Simulation summary

* MoCp(CO)2(NO) adsorbed on Mo(110) precovered with 1.7 (Cp) per nm², surface cell area 1.75 nm²: rev-vdW-DF2 (remark: an adsorbed state may be short-lived; it may split as it lands) maximum C-O bond length within the adsorbate 1.36 Å, adsorbate Mo–N bond length 2.01 Å, adsorbate N–O bond length 1.49 Å